Calculated properties

compound, space group, method, mean atomic volume [Å³/atom]
NpSrNa2Br8, P2/m, r²SCAN+U, 34.9
Pt2Mg13, P-1, DFT-r2SCAN, 21.1